Calculated properties

According to HSE06-D3(BJ)//r2SCAN+rVV10, the reaction Hf* + 4 F* + 3 SiCl4(g) → Hf vacancy + HfFCl3(g) + 3 SiFCl3(g) at a top Hf atom (originally bonded to 6 F) on amorphous HfF4 (1.39 nm² cell) (remark: r2SCAN+rVV10 missed its lab check on which materials etch; one site of one small amorphous model) has a ΔE_overall per atom removed of 1.79 eV.
According to HSE06-D3(BJ)//r2SCAN+rVV10, the reaction Hf* + 4 F* + 2 HI(g) → Hf vacancy + HfF2I2(g) + 2 HF(g) at a top Hf atom (originally bonded to 5 F and 1 O) on non-crystalline HfO2 with 6.7 F atoms per square nanometre (1.19 nm² cell) (remark: r2SCAN+rVV10 missed its lab check on which materials etch; one patch of a glass that a learned potential made; the surface is metastable, as it has a lower form) has a ΔE_overall per atom removed of 4.43 eV.
According to r2SCAN+rVV10, the reaction Ni* + 2 F* + Al(CH3)3(g) → Ni vacancy + NiF(CH3)(g) + AlF(CH3)2(g) at a top Ni atom (originally bonded to 5 F) on NiF2(110) (1.20 nm² cell) (remark: this method missed its lab check on which materials etch) has a ΔE_overall per atom removed of 4.76 eV.
According to rev-vdW-DF2//r2SCAN+rVV10, the reaction Sn* + 4 F* + CH4(g) → Sn vacancy + SnF3(CH3)(g) + HF(g) at a top Sn atom (originally bonded to 5 O and 1 F) on rutile-structured SnO2(110) after surface fluorination to 9.3 F/nm² (1.29 nm² cell) (remark: r2SCAN+rVV10 missed its lab check on which materials etch; sensitive to the slab's thickness) has a ΔE_overall per atom removed of 4.90 eV.
At the r2SCAN+rVV10 level, the reaction In* + 3 F* + CO(g) → In vacancy + InF3(CO)(g) at a top In atom (originally bonded to 3 O and 3 F) on In2O3(111) (bixbyite, Ia-3, fluorinated surface, 3.4 F/nm²) (1.78 nm² cell) (remark: not checked against measurements) shows a ΔE_overall per atom removed of 6.10 eV.
According to RPBE//r2SCAN+rVV10, the reaction Sc* + 3 F* + 2 Sn(acac)2(g) → Sc vacancy + ScF(acac)2(g) + 2 SnF(acac)(g) at a top Sc atom (originally bonded to 6 F) on hexacoordinate site on the (100) face of ScF3 (1.62 nm² cell) (remark: r2SCAN+rVV10 missed its lab check on which materials etch; includes a rearrangement of the surface; the vacancy's form may be peculiar to r2SCAN+rVV10) has a ΔE_overall per atom removed of 2.40 eV.
According to r2SCAN+rVV10, the etch reaction TiO2(s) + 4 Hacac(g) → Ti(acac)4(g) + 2 H2O(g) of bulk TiO2 [I41/amd] has a ΔE_overall per atom removed of 0.71 eV.
At the RPBE//r2SCAN+rVV10 level, the reaction Al* + 3 F* + 2 HNMe2(g) → Al vacancy + AlF(NMe2)2(g) + 2 HF(g) at a top Al atom (originally bonded to 3 O and 3 F) on surface-fluorinated α-Al2O3(0001), 15.3 F nm⁻² (1.37 nm² cell) (remark: r2SCAN+rVV10 missed its lab check on which materials etch) shows a ΔE_overall per atom removed of 4.55 eV.
At the rev-vdW-DF2//r2SCAN+rVV10 level, the etch reaction SnF4(s) + 3 Hhfac(g) → SnF(hfac)3(g) + 3 HF(g) of SnF4 in its bulk form [I4/mmm] (remark: only r2SCAN+rVV10 has a lab check's verdict) shows a ΔE_overall per atom removed of 1.27 eV.
According to rev-vdW-DF2//r2SCAN+rVV10, the reaction Ga* + 3 F* + 3 SiCl4(g) → Ga vacancy + GaCl3(g) + 3 SiFCl3(g) at a top Ga atom (originally bonded to 3 F and 2 O) on fluorinated β-Ga2O3(010), with 11.6 F per nm² (1.37 nm² cell) (remark: r2SCAN+rVV10 missed its lab check on which materials etch; the surface is metastable, as it has a lower form) has a ΔE_overall per atom removed of 1.43 eV.
At the HSE06-D3(BJ)//r2SCAN+rVV10 level, the reaction Al* + 3 F* + 3 H(Me2amd)(g) → Al vacancy + Al(Me2amd)3(g) + 3 HF(g) (Me2amd = N,N'-dimethylacetamidinate) at a top Al atom (originally bonded to 5 F) on amorphous-phase AlF3 (1.39 nm² cell) (remark: r2SCAN+rVV10 missed its lab check on which materials etch; one site of one small amorphous model) shows a ΔE_overall per atom removed of 4.66 eV.
According to r2SCAN+rVV10, the reaction Zr* + 4 F* + 3 SiCl4(g) → Zr vacancy + ZrFCl3(g) + 3 SiFCl3(g) at a top Zr atom (originally bonded to already come out onto the surface, 6.4 Å from its site, and has 6 F) on fluorinated monoclinic ZrO2(-111), with 18.0 F per nm² (in a rebuilt form of the surface, 1.33 nm² cell) (remark: this method missed its lab check on which materials etch; the surface has many rebuilt forms, and lower ones may exist; the surface is metastable, as it has a lower form) has a ΔE_overall per atom removed of 1.49 eV.
At the r2SCAN+rVV10 level, the reaction La* + 3 HCl(g) + PEt3(g) → La vacancy holding 3 H + LaCl3(PEt3)(g) at a top La atom (originally bonded to 6 O) on bare hexagonal La2O3(0001) (1.20 nm² cell) (remark: not checked against measurements) shows a ΔE_overall per atom removed of -2.37 eV.
According to HSE06-D3(BJ)//r2SCAN+rVV10, the reaction Ga* + 3 F* + C2H6(g) → Ga vacancy + GaF2(C2H5)(g) + HF(g) at a top Ga atom (originally bonded to 5 F) on GaF3(01-12) surface at its five-coordinated site (2.01 nm² cell) (remark: r2SCAN+rVV10 missed its lab check on which materials etch) has a ΔE_overall per atom removed of 4.73 eV.
According to r2SCAN+rVV10, the reaction Zr* + 4 F* + 3 SiBr4(g) → Zr vacancy + ZrFBr3(g) + 3 SiFBr3(g) at a top Zr atom (originally bonded to 6 F) on β-phase ZrF4(-111) (1.80 nm² cell) (remark: this method missed its lab check on which materials etch) has a ΔE_overall per atom removed of 1.63 eV.
At the HSE06-D3(BJ)//r2SCAN+rVV10 level, the etch reaction ZnF2(s) + 2 HI(g) → ZnI2(g) + 2 HF(g) of ZnF2 in its bulk form [P42/mnm] (remark: only r2SCAN+rVV10 has a lab check's verdict) shows a ΔE_overall per atom removed of 0.53 eV.
At the RPBE//r2SCAN+rVV10 level, the reaction In* + 3 F* + 3 H2(g) → In vacancy + InH3(g) + 3 HF(g) at a top In atom (originally bonded to 6 F) on (01-12) facet of InF3 (1.17 nm² cell) (remark: r2SCAN+rVV10 missed its lab check on which materials etch) shows a ΔE_overall per atom removed of 4.49 eV.
At the ωB97M-V//r2SCAN+rVV10 level, the etch reaction LaF3(s) + 2 HCl(g) → LaFCl2(g) + 2 HF(g) of bulk LaF3 [P-3c1] (remark: only r2SCAN+rVV10 has a lab check's verdict) shows a ΔE_overall per atom removed of 4.77 eV.
At the r2SCAN+rVV10 level, the reaction Mg* + 2 F* + NH3(g) → Mg vacancy + MgF2(NH3)(g) at a top Mg atom (originally bonded to 5 F) on (110) facet of MgF2 (1.58 nm² cell) (remark: not checked against measurements) shows a ΔE_overall per atom removed of 4.93 eV.
At the RPBE//r2SCAN+rVV10 level, the reaction Cr* + 3 Hhfac(g) → Cr vacancy holding 3 H + Cr(hfac)3(g) at a top Cr atom (originally bonded to 5 O) on bare Cr2O3(01-12) (1.32 nm² cell) (remark: r2SCAN+rVV10 missed its lab check on which materials etch) shows a ΔE_overall per atom removed of -1.55 eV.
According to ωB97M-V//r2SCAN+rVV10, the etch reaction HfF4(s) + 3 C2H6(g) → HfF(C2H5)3(g) + 3 HF(g) of HfF4 in its bulk form [C2/c] (remark: only r2SCAN+rVV10 has a lab check's verdict) has a ΔE_overall per atom removed of 10.09 eV.
At the r2SCAN+rVV10 level, the etch reaction NiO(s) + 2 HCl(g) + 2 NMe3(g) → NiCl2(NMe3)2(g) + H2O(g) of NiO in its bulk form [Fm-3m] shows a ΔE_overall per atom removed of -1.61 eV.
At the HSE06-D3(BJ)//r2SCAN+rVV10 level, the reaction Ni* + 2 Cl* + CO(g) → Ni vacancy + NiCl2(CO)(g) at a top Ni atom (originally bonded to 5 Cl) on (10-14) facet of NiCl2 (1.44 nm² cell) (remark: not checked against measurements; another spin state is close in energy) shows a ΔE_overall per atom removed of 2.73 eV.
At the rev-vdW-DF2//r2SCAN+rVV10 level, the etch reaction 1/2 Y2O3(s) + 3 Hacac(g) → Y(acac)3(g) + 1.5 H2O(g) of Y2O3 in its bulk form [Ia-3] (remark: only r2SCAN+rVV10 has a lab check's verdict) shows a ΔE_overall per atom removed of -0.22 eV.
At the r2SCAN+rVV10 level, the reaction Ca* + 2 H(Me2amd)(g) → Ca vacancy holding 2 H + Ca(Me2amd)2(g) (Me2amd = N,N'-dimethylacetamidinate) at a top Ca atom (originally bonded to 5 O) on clean (100) surface of CaO (1.37 nm² cell) (remark: this method missed its lab check on which materials etch) shows a ΔE_overall per atom removed of 1.28 eV.
According to ωB97M-V//r2SCAN+rVV10, the reaction Mg* + 2 Cl* + C2H6(g) → Mg vacancy + MgCl(C2H5)(g) + HCl(g) at a top Mg atom (originally bonded to 5 Cl) on (10-14) facet of MgCl2 (1.56 nm² cell) (remark: r2SCAN+rVV10 missed its lab check on which materials etch) has a ΔE_overall per atom removed of 5.73 eV.
At the HSE06-D3(BJ)//r2SCAN+rVV10 level, the etch reaction CuO(s) + 2 Hacac(g) → Cu(acac)2(g) + H2O(g) of CuO in its bulk form [P21/c] (remark: only r2SCAN+rVV10 has a lab check's verdict; r2SCAN+rVV10 distorts this crystal's cell) shows a ΔE_overall per atom removed of 0.19 eV.
According to RPBE//r2SCAN+rVV10, the reaction Hf* + 4 F* + 2 HBr(g) → Hf vacancy + HfF2Br2(g) + 2 HF(g) at a top Hf atom (originally bonded to 6 F) on amorphous HfOF2 (1.39 nm² cell) (remark: r2SCAN+rVV10 missed its lab check on which materials etch; one site of one small amorphous model) has a ΔE_overall per atom removed of 1.21 eV.
According to ωB97M-V//r2SCAN+rVV10, the reaction Cu* + Cl* + CH3COOH(g) → Cu vacancy + Cu(CH3COO)(g) + HCl(g) at a top Cu atom (originally bonded to 3 Cl) on CuCl(110) (1.60 nm² cell) (remark: r2SCAN+rVV10 missed its lab check on which materials etch; the whole slab distorted, so it may not be the real surface) has a ΔE_overall per atom removed of 3.77 eV.
According to r2SCAN+rVV10, the reaction Rh* + 3 Hhfac(g) → Rh(hfac)3(g) + 1.5 H2(g) at the added Rh atom (originally bonded to 3 Rh) on Rh(111) with one atom added on the surface (1.55 nm² cell) (remark: not checked against measurements; r2SCAN+rVV10's magnetism here may be an artefact) has a ΔE_overall per atom removed of -1.37 eV.
At the r2SCAN+rVV10 level, the reaction Cu* + 2 Cl* + HCOOH(g) → Cu vacancy + CuCl(HCOO)(g) + HCl(g) at a top Cu atom (originally bonded to 4 Cl) on (001) facet of CuCl2 (1.67 nm² cell) (remark: this method missed its lab check on which materials etch; a lower magnetic state may exist) shows a ΔE_overall per atom removed of 3.62 eV.
At the RPBE//r2SCAN+rVV10 level, the reaction Al* + 3 F* + 3 HCl(g) → Al vacancy + AlCl3(g) + 3 HF(g) at a top Al atom (originally bonded to 4 F and 2 O) on amorphous-phase AlOF (in a rebuilt form of the surface, 1.39 nm² cell) (remark: r2SCAN+rVV10 missed its lab check on which materials etch; one site of one small amorphous model) shows a ΔE_overall per atom removed of 3.66 eV.